Computed values

[PBEsol] CdZn4Al2 (space group C2/m) (remark: doubtful): electronic DOS in a window of about ±0.2 eV centered on the Fermi energy = 0.330 states/eV per atom